Computed values

- germanium containing 10^20.11 gallium atoms per cm³ and grown at 900 °C: r²SCAN log10 of the holes per cm³ 20.11, log10 of the solubility per cm³ 20.94, supersaturation -0.662 eV